Q: What does SevenNet-0 (machine-learned potential) give for the (001) surface plane of Ag2IrZn8 (space group Immm) (11.4 Å thin film)?
A: The specific surface energy is 0.8 J/m^2.